First-principles data

[LDA] PbTiO3 with the perovskite structure, (111) film, ε∥ = 0% (biaxial), Cm, pc axes a ≤ b ≤ c, single domain at 0 K, clamped (remark: the same calculation in r2SCAN+rVV10 missed its lab check; the field probably drives it into or near another form; the cell is polar, so this may be a frozen ferroelectric's response; r2SCAN+rVV10 missed a lab check of how strain shifts anatase's soft mode): polarization induced by 1 MV/cm (normal to the film, in the softer sense) = 36.53 μC/cm², energy density stored at 1 MV/cm (normal to the film, in the softer sense) = 20.44 J/cm³